TlPdI2Br6 [No. 1] by r2SCAN+rVV10 -> shortest Pd–Br distance 2.46 Å, shortest I–Br distance 2.69 Å, shortest Tl–Br distance 3.11 Å
KTb(CO3)2 [No. 15] by DFT (r2SCAN) -> shortest C–O distance 1.27 Å, shortest Tb–O distance 2.29 Å, shortest K–O distance 2.79 Å
K3La3CeSe8 [No. 166] by r2SCAN+rVV10 -> shortest Ce–Se distance 2.87 Å, shortest La–Se distance 3.01 Å, shortest K–Se distance 3.32 Å
K3MgBr5 [No. 140] by r2SCAN+rVV10 -> shortest Mg–Br distance 2.47 Å, shortest K–Br distance 3.21 Å
EuSbO4 [P21/c] by DFT (r2SCAN) -> shortest Sb–O distance 1.95 Å, shortest Eu–O distance 2.28 Å
TiTeS [No. 12] by r2SCAN+rVV10 -> shortest Ti–S distance 2.42 Å, shortest Ti–Te distance 2.76 Å
Pd5AgS [P4/mmm] by DFT (r2SCAN) -> shortest Pd–S distance 2.44 Å, shortest Pd–Ag distance 2.79 Å
Ce4ThN5 [No. 87] by DFT (r2SCAN) -> shortest Th–N distance 2.53 Å, shortest Ce–N distance 2.54 Å
ordered BaTe0.5Se2.5 [No. 8] by r2SCAN+rVV10 -> nearest-neighbour spacing d(Se–Se) 2.43 Å, shortest Te–Se distance 2.59 Å, shortest Ba–Se distance 3.40 Å
Pt3Bi2Te2 [C2/m] by DFT (r2SCAN) -> shortest Pt–Te distance 2.70 Å, shortest Pt–Bi distance 2.82 Å
Ag8P [I4/mmm] by DFT (r2SCAN) -> nearest-neighbour spacing d(Ag–Ag) 2.87 Å, shortest Ag–P distance 2.88 Å
Y2Pt9Ga [No. 123] by DFT (r2SCAN) -> shortest Pt–Ga distance 2.74 Å, nearest-neighbour spacing d(Pt–Pt) 2.74 Å, shortest Y–Pt distance 2.87 Å
TlAm2F8 [No. 12] by DFT (r2SCAN) -> shortest Am–F distance 2.27 Å, shortest Tl–F distance 2.86 Å
SrCoIrB2 [No. 119] by DFT (r2SCAN) -> shortest Co–B distance 2.04 Å, shortest Ir–B distance 2.04 Å, shortest Sr–B distance 3.25 Å
Pb2PaZrO8 [No. 65] by DFT (r2SCAN) -> shortest Zr–O distance 2.11 Å, shortest Pa–O distance 2.17 Å, shortest Pb–O distance 2.21 Å
Mn3Co4Ga [No. 139] by DFT (r2SCAN) -> shortest Mn–Co distance 2.43 Å, shortest Co–Ga distance 2.48 Å
Mg6Pd7Al16 [No. 225] by DFT (r2SCAN) -> shortest Pd–Al distance 2.53 Å, shortest Mg–Al distance 2.99 Å
C2H14Cl2CuN10O14 [No. 2] by r2SCAN+rVV10 -> shortest H–O distance 0.97 Å, shortest N–H distance 1.01 Å, shortest N–O distance 1.23 Å, shortest C–N distance 1.32 Å, nearest-neighbour spacing d(N–N) 1.35 Å, shortest Cl–O distance 1.44 Å
Mg2AgGa [No. 123] by DFT (r2SCAN) -> shortest Mg–Ag distance 2.87 Å, shortest Mg–Ga distance 2.87 Å
Ag2Se [Pnma] by DFT (r2SCAN) -> shortest Ag–Se distance 2.66 Å
Nb3S4 [P-3m1] by r2SCAN+rVV10 -> shortest Nb–S distance 2.46 Å
Ba2CaPd4Bi3 [No. 115] by r2SCAN+rVV10 -> shortest Pd–Bi distance 2.73 Å, shortest Ca–Pd distance 2.86 Å, shortest Ba–Pd distance 3.55 Å
MgV3(P2O7)2 [No. 14] by r2SCAN+U -> shortest P–O distance 1.49 Å, shortest V–O distance 2.09 Å, shortest Mg–O distance 2.16 Å
Pt2SnO6 [C2/m] by r2SCAN+rVV10 -> shortest Pt–O distance 2.02 Å, shortest Sn–O distance 2.08 Å